amorphous In-Ga mixed oxide with a molar In-to-Ga ratio of 3:1, In atom (neighbours O at 2.02, 2.03, 2.04 and 2.06 Å; nearest metal Ga at 3.42 Å; 2.32 Å from the defect) at an O vacancy (charge +1; the missing O was bonded to 2 In and 1 Ga; nearest metals Ga at 2.0 Å, In at 2.3 Å, In at 2.4 Å, Ga at 2.9 Å and In at 3.5 Å) / DFT (r2SCAN) (remark: not checked against measurements; a learned potential made the glass; it may ionize in a larger cell; this method's Ga and In couplings were 30 to 70% too small in two measured radicals; the isotropic part lacks core polarization; this form is never the stable one in HSE06) / isotropic ¹¹⁵In hyperfine coupling: 198 MHz / principal ¹¹⁵In hyperfine value (smallest in size): 191 MHz / principal ¹¹⁵In hyperfine value (middle in size): 191 MHz / principal ¹¹⁵In hyperfine value (largest in size): 210 MHz
amorphous InGaZnO4 of low density (5.24 g/cm³), In atom (neighbours O at 2.08, 2.09, 2.10, 2.16 and 2.34 Å; nearest metal Ga at 2.99 Å; 2.96 Å from the defect) at an O vacancy holding two H (charge +1; as two H on metals; the missing O was bonded to 2 Ga and 2 Zn; nearest metals Ga at 1.8 Å, Zn at 2.1 Å, Ga at 2.7 Å, Zn at 3.0 Å and Zn at 3.6 Å) / LAK on r²SCAN geometries (remark: a learned potential made the glass; the structure isn't a minimum in HSE06; the isotropic part lacks core polarization; this form is never the stable one in HSE06) / isotropic ¹¹⁵In hyperfine coupling: -43.7 MHz / principal ¹¹⁵In hyperfine value (smallest in size): -42.6 MHz / principal ¹¹⁵In hyperfine value (middle in size): -43.4 MHz / principal ¹¹⁵In hyperfine value (largest in size): -45.1 MHz
amorphous In-Ga-Zn oxide (In:Ga:Zn = 1:3:2), In atom (neighbours O at 2.10, 2.11, 2.17, 2.17, 2.26 and 2.29 Å; nearest metal Ga at 2.93 Å; 5.03 Å from the defect) at an O vacancy holding one H (charge 0; as H on metal; the missing O was bonded to 1 In, 1 Ga and 1 Zn; nearest metals Zn at 1.8 Å, Ga at 1.8 Å, In at 2.5 Å, Ga at 3.1 Å and Zn at 3.2 Å) / DFT (r2SCAN) (remark: not checked against measurements; a learned potential made the glass; this method's Ga and In couplings were 30 to 70% too small in two measured radicals; the isotropic part lacks core polarization; this form is never the stable one in HSE06) / isotropic ¹¹⁵In hyperfine coupling: 114 MHz / principal ¹¹⁵In hyperfine value (smallest in size): 111 MHz / principal ¹¹⁵In hyperfine value (middle in size): 111 MHz / principal ¹¹⁵In hyperfine value (largest in size): 120 MHz
amorphous In-Zn mixed oxide with a molar In-to-Zn ratio of 1:2, In atom (neighbours O at 2.05, 2.05, 2.14, 2.19 and 2.35 Å; nearest metal Zn at 2.84 Å; 4.97 Å from the defect) at an O vacancy holding one H (charge 0; as H on metal; the missing O was bonded to 1 In and 3 Zn; nearest metals In at 1.9 Å, Zn at 1.9 Å, In at 2.4 Å, In at 2.6 Å and Zn at 3.2 Å) / DFT (r2SCAN) (remark: not checked against measurements; a learned potential made the glass; it may ionize in a larger cell; this method's Ga and In couplings were 30 to 70% too small in two measured radicals; the isotropic part lacks core polarization; this form is never the stable one in HSE06) / isotropic ¹¹⁵In hyperfine coupling: 38.7 MHz / principal ¹¹⁵In hyperfine value (smallest in size): 37.0 MHz / principal ¹¹⁵In hyperfine value (middle in size): 37.3 MHz / principal ¹¹⁵In hyperfine value (largest in size): 41.7 MHz
amorphous 1:1:2 indium-gallium-zinc oxide, In atom (neighbours O at 2.10, 2.16, 2.17, 2.18, 2.23 and 2.30 Å; nearest metal Zn at 3.11 Å; 3.36 Å from the defect) at interstitial H (charge 0; as H on metal; nearest metals Zn at 1.7 Å, In at 1.8 Å, Zn at 2.7 Å, Ga at 3.3 Å and In at 3.4 Å) / HSE06 on r²SCAN geometries (remark: a learned potential made the glass; the structure isn't a minimum in HSE06; this method's Ga and In couplings were 30 to 70% too small in two measured radicals; the isotropic part lacks core polarization; this form is never the stable one in HSE06) / isotropic ¹¹⁵In hyperfine coupling: -94.4 MHz / principal ¹¹⁵In hyperfine value (smallest in size): -93.0 MHz / principal ¹¹⁵In hyperfine value (middle in size): -94.0 MHz / principal ¹¹⁵In hyperfine value (largest in size): -96.1 MHz
amorphous 10:1:1 indium-gallium-zinc oxide, In atom (neighbours O at 2.12, 2.12, 2.14, 2.18 and 2.53 Å; H at 2.23 Å; nearest metal In at 3.37 Å; 2.23 Å from the defect) at interstitial H (charge 0; as H on metal; nearest metals Zn at 1.7 Å, In at 2.2 Å, In at 2.8 Å, In at 3.0 Å and Ga at 3.2 Å) / DFT (r2SCAN) (remark: a learned potential made the glass; the structure isn't a minimum in HSE06; this method's Ga and In couplings were 30 to 70% too small in two measured radicals; the isotropic part lacks core polarization; this form is never the stable one in HSE06) / isotropic ¹¹⁵In hyperfine coupling: -95.0 MHz / principal ¹¹⁵In hyperfine value (smallest in size): -82.0 MHz / principal ¹¹⁵In hyperfine value (middle in size): -100 MHz / principal ¹¹⁵In hyperfine value (largest in size): -102 MHz
amorphous In-Ga mixed oxide with a molar In-to-Ga ratio of 2:1, In atom (neighbours O at 2.08, 2.10, 2.16, 2.32 and 2.33 Å; nearest metal In at 3.21 Å; 2.06 Å from the defect) at an O vacancy (charge +1; the missing O was bonded to 3 In; nearest metals In at 1.9 Å, In at 2.1 Å, In at 2.3 Å, In at 3.4 Å and In at 3.4 Å) / DFT (r2SCAN) (remark: not checked against measurements; a learned potential made the glass; this method's Ga and In couplings were 30 to 70% too small in two measured radicals; the isotropic part lacks core polarization; this form is never the stable one in HSE06) / isotropic ¹¹⁵In hyperfine coupling: 634 MHz / principal ¹¹⁵In hyperfine value (smallest in size): 603 MHz / principal ¹¹⁵In hyperfine value (middle in size): 608 MHz / principal ¹¹⁵In hyperfine value (largest in size): 692 MHz
amorphous 3:1:1 indium-gallium-zinc oxide, metal with the most spin at an O vacancy holding one H (charge 0; with one electron trapped on metals) / HSE06 on r²SCAN geometries (remark: not checked against measurements; a learned potential made the glass; this method's Ga and In couplings were 30 to 70% too small in two measured radicals; the isotropic part lacks core polarization; such forms are almost never the stable ones; some sites may ionize in a larger cell) / isotropic ¹¹⁵In hyperfine coupling (mean over 4 sites where that is In): 3667 MHz / isotropic ¹¹⁵In hyperfine coupling (lowest of 4 sites where that is In): 2507 MHz / isotropic ¹¹⁵In hyperfine coupling (highest of 4 sites where that is In): 4929 MHz / scatter (1σ) of the isotropic ¹¹⁵In hyperfine coupling (over 4 sites where that is In): 1255 MHz
amorphous In-Zn mixed oxide with a molar In-to-Zn ratio of 1:5, In atom (neighbours O at 2.09, 2.13, 2.16, 2.18 and 2.21 Å; nearest metal Zn at 2.97 Å; 4.91 Å from the defect) at an O vacancy (charge +1; the missing O was bonded to 1 In and 4 Zn; nearest metals Zn at 2.0 Å, Zn at 2.0 Å, Zn at 2.0 Å, In at 2.5 Å and Zn at 2.7 Å) / DFT (r2SCAN) (remark: not checked against measurements; a learned potential made the glass; it may ionize in a larger cell; this method's Ga and In couplings were 30 to 70% too small in two measured radicals; the isotropic part lacks core polarization; this form is never the stable one in HSE06) / isotropic ¹¹⁵In hyperfine coupling: 64.1 MHz / principal ¹¹⁵In hyperfine value (smallest in size): 63.3 MHz / principal ¹¹⁵In hyperfine value (middle in size): 63.6 MHz / principal ¹¹⁵In hyperfine value (largest in size): 65.4 MHz
amorphous In-Ga oxide (In:Ga = 1:1), In atom (neighbours O at 2.05, 2.14, 2.39 and 2.49 Å; nearest metal Ga at 3.24 Å; 2.65 Å from the defect) with the most spin in its sphere at an O vacancy holding one H (charge 0; as H on metal; the missing O was bonded to 2 In and 1 Ga; nearest metals Ga at 1.8 Å, In at 2.3 Å, In at 2.6 Å, In at 3.7 Å and In at 3.7 Å) / HSE06 on r²SCAN geometries (remark: not checked against measurements; a learned potential made the glass; it may ionize in a larger cell; this method's Ga and In couplings were 30 to 70% too small in two measured radicals; the isotropic part lacks core polarization; this form is never the stable one in HSE06) / isotropic ¹¹⁵In hyperfine coupling: 7826 MHz / principal ¹¹⁵In hyperfine value (smallest in size): 7758 MHz / principal ¹¹⁵In hyperfine value (middle in size): 7764 MHz / principal ¹¹⁵In hyperfine value (largest in size): 7955 MHz
amorphous 1:2:1 indium-gallium-zinc oxide, In atom (neighbours O at 2.10, 2.10, 2.11, 2.16 and 2.28 Å; nearest metal Zn at 2.91 Å; 2.39 Å from the defect) at an O vacancy (charge +1; the missing O was bonded to 1 In, 2 Ga and 1 Zn; nearest metals Ga at 1.8 Å, In at 2.4 Å, Ga at 2.4 Å, Zn at 2.4 Å and Ga at 3.5 Å) / DFT (r2SCAN) (remark: not checked against measurements; a learned potential made the glass; this method's Ga and In couplings were 30 to 70% too small in two measured radicals; the isotropic part lacks core polarization; this form is never the stable one in HSE06) / isotropic ¹¹⁵In hyperfine coupling: 122 MHz / principal ¹¹⁵In hyperfine value (smallest in size): 114 MHz / principal ¹¹⁵In hyperfine value (middle in size): 115 MHz / principal ¹¹⁵In hyperfine value (largest in size): 136 MHz
amorphous 4:1:1 indium-gallium-zinc oxide, metal with the most spin at an O vacancy (charge +1) / DFT (r2SCAN) (remark: not checked against measurements; a learned potential made the glass; this method's Ga and In couplings were 30 to 70% too small in two measured radicals; the isotropic part lacks core polarization; such forms are almost never the stable ones; most sites may ionize in a larger cell) / isotropic ¹¹⁵In hyperfine coupling (mean over 9 sites where that is In): 2587 MHz / isotropic ¹¹⁵In hyperfine coupling (lowest of 9 sites where that is In): 1280 MHz / isotropic ¹¹⁵In hyperfine coupling (highest of 9 sites where that is In): 6206 MHz / scatter (1σ) of the isotropic ¹¹⁵In hyperfine coupling (over 9 sites where that is In): 1535 MHz / isotropic ¹¹⁵In hyperfine coupling (mean over the 4 sites where it's bonded to 4 O): 2580 MHz / isotropic ¹¹⁵In hyperfine coupling (mean over the 4 sites where it's bonded to 5 O): 1689 MHz
amorphous 2:1:2 indium-gallium-zinc oxide, In atom (neighbours O at 2.11, 2.11, 2.19, 2.21, 2.23 and 2.59 Å; nearest metal Zn at 2.94 Å; 4.19 Å from the defect) at an O vacancy (charge +1; the missing O was bonded to 2 In and 1 Ga; nearest metals In at 1.7 Å, In at 2.1 Å, Ga at 2.1 Å, Ga at 3.2 Å and Zn at 3.4 Å) / DFT (r2SCAN) (remark: not checked against measurements; a learned potential made the glass; it may ionize in a larger cell; this method's Ga and In couplings were 30 to 70% too small in two measured radicals; the isotropic part lacks core polarization; this form is never the stable one in HSE06) / isotropic ¹¹⁵In hyperfine coupling: 47.8 MHz / principal ¹¹⁵In hyperfine value (smallest in size): 47.1 MHz / principal ¹¹⁵In hyperfine value (middle in size): 47.4 MHz / principal ¹¹⁵In hyperfine value (largest in size): 48.8 MHz
amorphous 5:1:6 indium-gallium-zinc oxide, In atom (neighbours O at 2.08, 2.11, 2.14, 2.17 and 2.20 Å; nearest metal Zn at 3.06 Å; 4.86 Å from the defect) at an O vacancy holding one H (charge 0; as H on metal; the missing O was bonded to 2 In and 2 Zn; nearest metals In at 2.0 Å, Zn at 2.0 Å, In at 2.2 Å, Zn at 2.7 Å and Ga at 3.6 Å) / HSE06 on r²SCAN geometries (remark: not checked against measurements; a learned potential made the glass; this method's Ga and In couplings were 30 to 70% too small in two measured radicals; the isotropic part lacks core polarization; this form is never the stable one in HSE06) / isotropic ¹¹⁵In hyperfine coupling: 30.0 MHz / principal ¹¹⁵In hyperfine value (smallest in size): 28.7 MHz / principal ¹¹⁵In hyperfine value (middle in size): 28.7 MHz / principal ¹¹⁵In hyperfine value (largest in size): 32.5 MHz
amorphous 5:1:3 indium-gallium-zinc oxide, In atom (neighbours O at 2.07, 2.10, 2.12, 2.15 and 2.29 Å; nearest metal In at 3.21 Å; 3.31 Å from the defect) at an O vacancy holding one H (charge 0; as H on metal; the missing O was bonded to 2 In, 1 Ga and 1 Zn; nearest metals In at 2.0 Å, In at 2.0 Å, In at 2.6 Å, In at 3.3 Å and Ga at 3.5 Å) / HSE06 on r²SCAN geometries (remark: not checked against measurements; a learned potential made the glass; the structure isn't a minimum in HSE06; it may ionize in a larger cell; this method's Ga and In couplings were 30 to 70% too small in two measured radicals; the isotropic part lacks core polarization; this form is never the stable one in HSE06) / isotropic ¹¹⁵In hyperfine coupling: 163 MHz / principal ¹¹⁵In hyperfine value (smallest in size): 161 MHz / principal ¹¹⁵In hyperfine value (middle in size): 162 MHz / principal ¹¹⁵In hyperfine value (largest in size): 167 MHz
amorphous In-Ga-Zn oxide (In:Ga:Zn = 4:2:3), In atom (neighbours O at 2.14, 2.16, 2.17, 2.21, 2.24 and 2.33 Å; nearest metal Zn at 3.15 Å; 2.84 Å from the defect) at interstitial H (charge 0; as H on metal; nearest metals Zn at 1.8 Å, Ga at 2.6 Å, Zn at 2.8 Å, In at 2.8 Å and In at 3.1 Å) / HSE06 on r²SCAN geometries (remark: a learned potential made the glass; the structure isn't a minimum in HSE06; this method's Ga and In couplings were 30 to 70% too small in two measured radicals; the isotropic part lacks core polarization; this form is never the stable one in HSE06) / isotropic ¹¹⁵In hyperfine coupling: -42.0 MHz / principal ¹¹⁵In hyperfine value (smallest in size): -41.1 MHz / principal ¹¹⁵In hyperfine value (middle in size): -42.0 MHz / principal ¹¹⁵In hyperfine value (largest in size): -42.9 MHz
amorphous In-Ga mixed oxide with a molar In-to-Ga ratio of 1:2, In atom (neighbours O at 2.07, 2.09, 2.11, 2.18 and 2.25 Å; nearest metal Ga at 3.08 Å; 4.05 Å from the defect) at an O vacancy (charge +1; the missing O was bonded to 1 In and 3 Ga; nearest metals In at 2.0 Å, Ga at 2.1 Å, Ga at 2.2 Å, Ga at 2.4 Å and Ga at 3.1 Å) / DFT (r2SCAN) (remark: not checked against measurements; a learned potential made the glass; this method's Ga and In couplings were 30 to 70% too small in two measured radicals; the isotropic part lacks core polarization; this form is never the stable one in HSE06) / isotropic ¹¹⁵In hyperfine coupling: 78.3 MHz / principal ¹¹⁵In hyperfine value (smallest in size): 77.6 MHz / principal ¹¹⁵In hyperfine value (middle in size): 77.7 MHz / principal ¹¹⁵In hyperfine value (largest in size): 79.5 MHz
amorphous In-Ga-Zn oxide (In:Ga:Zn = 1:1:4), In atom (neighbours O at 2.10, 2.12, 2.14, 2.24, 2.46 and 2.50 Å; nearest metal Zn at 3.05 Å; 4.4 Å from the defect) at an O vacancy (charge +1; the missing O was bonded to 1 In and 2 Zn; nearest metals Zn at 1.6 Å, Zn at 1.7 Å, Zn at 2.7 Å, In at 3.0 Å and In at 3.1 Å) / HSE06 on r²SCAN geometries (remark: not checked against measurements; a learned potential made the glass; it may ionize in a larger cell; this method's Ga and In couplings were 30 to 70% too small in two measured radicals; the isotropic part lacks core polarization; this form is never the stable one in HSE06) / isotropic ¹¹⁵In hyperfine coupling: 39.8 MHz / principal ¹¹⁵In hyperfine value (smallest in size): 38.7 MHz / principal ¹¹⁵In hyperfine value (middle in size): 39.2 MHz / principal ¹¹⁵In hyperfine value (largest in size): 41.4 MHz
amorphous In-Zn mixed oxide with a molar In-to-Zn ratio of 5:1, In atom (neighbours O at 2.06, 2.09, 2.13, 2.16 and 2.35 Å; nearest metal In at 3.24 Å; 2.16 Å from the defect) at an O vacancy (charge +1; the missing O was bonded to 3 In; nearest metals In at 1.8 Å, In at 2.0 Å, In at 2.2 Å, In at 3.6 Å and In at 3.6 Å) / HSE06 on r²SCAN geometries (remark: not checked against measurements; a learned potential made the glass; this method's Ga and In couplings were 30 to 70% too small in two measured radicals; the isotropic part lacks core polarization; this form is never the stable one in HSE06) / isotropic ¹¹⁵In hyperfine coupling: -1.0 MHz / principal ¹¹⁵In hyperfine value (smallest in size): -15.5 MHz / principal ¹¹⁵In hyperfine value (middle in size): -19.7 MHz / principal ¹¹⁵In hyperfine value (largest in size): 32.3 MHz
amorphous In-Ga-Zn oxide (In:Ga:Zn = 2:1:3), In atom (neighbours O at 2.15, 2.17, 2.20 and 2.23 Å; nearest metal Zn at 3.13 Å; 2.0 Å from the defect) with the most spin in its sphere at an O vacancy holding one H (charge 0; as H on metal; the missing O was bonded to 2 In and 2 Zn; nearest metals Zn at 1.9 Å, In at 2.0 Å, Zn at 2.0 Å, In at 2.5 Å and In at 3.5 Å) / DFT (r2SCAN) (remark: not checked against measurements; a learned potential made the glass; it may ionize in a larger cell; this method's Ga and In couplings were 30 to 70% too small in two measured radicals; the isotropic part lacks core polarization; this form is never the stable one in HSE06) / isotropic ¹¹⁵In hyperfine coupling: 5056 MHz / principal ¹¹⁵In hyperfine value (smallest in size): 4990 MHz / principal ¹¹⁵In hyperfine value (middle in size): 4993 MHz / principal ¹¹⁵In hyperfine value (largest in size): 5184 MHz
amorphous 2:1:1 indium-gallium-zinc oxide, In atom (neighbours O at 2.06, 2.08, 2.15 and 2.15 Å; nearest metal Ga at 2.97 Å; 2.15 Å from the defect) at an O vacancy (charge +1; the missing O was bonded to 1 In, 2 Ga and 1 Zn; nearest metals Ga at 1.8 Å, Ga at 1.9 Å, In at 2.2 Å, Zn at 2.2 Å and In at 3.7 Å) / HSE06 on r²SCAN geometries (remark: not checked against measurements; a learned potential made the glass; this method's Ga and In couplings were 30 to 70% too small in two measured radicals; the isotropic part lacks core polarization; this form is never the stable one in HSE06) / isotropic ¹¹⁵In hyperfine coupling: 738 MHz / principal ¹¹⁵In hyperfine value (smallest in size): 710 MHz / principal ¹¹⁵In hyperfine value (middle in size): 711 MHz / principal ¹¹⁵In hyperfine value (largest in size): 792 MHz
amorphous 3:2:1 indium-gallium-zinc oxide, In atom (neighbours O at 2.08, 2.11, 2.12 and 2.18 Å; nearest metal Zn at 2.96 Å; 2.19 Å from the defect) with the most spin in its sphere at an O vacancy holding one H (charge 0; as H on metal; the missing O was bonded to 1 In, 1 Ga and 1 Zn; nearest metals Zn at 1.9 Å, Ga at 1.9 Å, In at 2.2 Å, Ga at 3.3 Å and Ga at 3.8 Å) / HSE06 on r²SCAN geometries (remark: not checked against measurements; a learned potential made the glass; this method's Ga and In couplings were 30 to 70% too small in two measured radicals; the isotropic part lacks core polarization; this form is never the stable one in HSE06) / isotropic ¹¹⁵In hyperfine coupling: 2266 MHz / principal ¹¹⁵In hyperfine value (smallest in size): 2198 MHz / principal ¹¹⁵In hyperfine value (middle in size): 2203 MHz / principal ¹¹⁵In hyperfine value (largest in size): 2398 MHz
amorphous 1:3:6 indium-gallium-zinc oxide, In atom (neighbours O at 2.03, 2.18, 2.18, 2.22 and 2.38 Å; nearest metal Zn at 2.97 Å; 2.14 Å from the defect) at an O vacancy (charge +1; the missing O was bonded to 1 In, 1 Ga and 1 Zn; nearest metals Ga at 2.1 Å, In at 2.1 Å, Zn at 2.5 Å, Zn at 3.2 Å and Ga at 3.4 Å) / HSE06 on r²SCAN geometries (remark: not checked against measurements; a learned potential made the glass; this method's Ga and In couplings were 30 to 70% too small in two measured radicals; the isotropic part lacks core polarization; this form is never the stable one in HSE06) / isotropic ¹¹⁵In hyperfine coupling: 557 MHz / principal ¹¹⁵In hyperfine value (smallest in size): 541 MHz / principal ¹¹⁵In hyperfine value (middle in size): 542 MHz / principal ¹¹⁵In hyperfine value (largest in size): 589 MHz
amorphous In-Zn mixed oxide with a molar In-to-Zn ratio of 1:3, In atom (neighbours O at 2.06, 2.10, 2.12, 2.21 and 2.27 Å; nearest metal Zn at 3.09 Å; 4.78 Å from the defect) at an O vacancy (charge +1; the missing O was bonded to 1 In and 3 Zn; nearest metals In at 1.9 Å, Zn at 2.2 Å, Zn at 2.5 Å, Zn at 2.5 Å and In at 3.3 Å) / DFT (r2SCAN) (remark: not checked against measurements; a learned potential made the glass; it may ionize in a larger cell; this method's Ga and In couplings were 30 to 70% too small in two measured radicals; the isotropic part lacks core polarization; this form is never the stable one in HSE06) / isotropic ¹¹⁵In hyperfine coupling: 209 MHz / principal ¹¹⁵In hyperfine value (smallest in size): 207 MHz / principal ¹¹⁵In hyperfine value (middle in size): 208 MHz / principal ¹¹⁵In hyperfine value (largest in size): 213 MHz